Calculated properties

Compound	Case	Theory	Remark	Relative energy vs. surface H [eV]
hydrogen interstitial in the subsurface region of Pt(111)	the most weakly bound atom of an adsorbed layer of 14.8 H atoms/nm² (7 per cell), with the others left on the surface, most stable site 2.15 to 4.3 Å deep	RPBE on rescaled rev-vdW-DF2 geometries	the same calculation in rev-vdW-DF2 missed its lab check on pure metals	0.72
hydrogen interstitial in the subsurface region of Cu(111)	the most weakly bound atom of an adsorbed layer of 15.8 H atoms/nm² (8 per cell), with the others left on the surface, most stable site up to 2.15 Å deep	r²SCAN+rVV10 on rescaled rev-vdW-DF2 geometries	the same calculation in rev-vdW-DF2 missed its lab check on pure metals; metastable, as a structure with another adatom moved lies lower	0.40
interstitial hydrogen just below the silicon-terminated (111) surface of NiSi2	the most weakly bound atom of an adsorbed layer of 9.8 H atoms/nm² (5 per cell), with the others left on the surface, most stable site 2.58 to 5.16 Å deep	RPBE on rescaled rev-vdW-DF2 geometries	the same calculation in rev-vdW-DF2 missed its lab check on pure metals	1.47
Si-terminated tetragonal MoSi2(112) with subsurface interstitial H	the most weakly bound atom of an adsorbed layer of 9.7 H atoms/nm² (8 per cell), with the others left on the surface, most stable site 2.15 to 4.3 Å deep	RPBE on rescaled rev-vdW-DF2 geometries	the same calculation in rev-vdW-DF2 missed its lab check on pure metals	1.20
hydrogen interstitial in the subsurface region of Ru(0001)	the most weakly bound atom of an adsorbed layer of 15.7 H atoms/nm² (9 per cell), with the others left on the surface, most stable site 2.15 to 4.3 Å deep	rev-vdW-DF2	this method missed its lab check on pure metals	0.86
subsurface interstitial H under the Mo(110) surface	the most weakly bound atom of an adsorbed layer of 14.3 H atoms/nm² (8 per cell), with the others left on the surface, most stable site 2.15 to 4.3 Å deep	RPBE on rescaled rev-vdW-DF2 geometries	the same calculation in rev-vdW-DF2 missed its lab check on pure metals	1.20
subsurface interstitial H under the Rh(111) surface	the most weakly bound atom of an adsorbed layer of 14.2 H atoms/nm² (8 per cell), with the others left on the surface, most stable site up to 2.15 Å deep	r²SCAN+rVV10 on rescaled rev-vdW-DF2 geometries	the same calculation in rev-vdW-DF2 missed its lab check on pure metals; the slab may have a lower magnetic state	0.71
interstitial H atom in the subsurface layers of the Al/Ni-terminated NiAl(110) slab	the most weakly bound atom of an adsorbed layer of 10.0 H atoms/nm² (7 per cell), with the others left on the surface, most stable site up to 2.15 Å deep	rev-vdW-DF2	this method missed its lab check on pure metals	0.57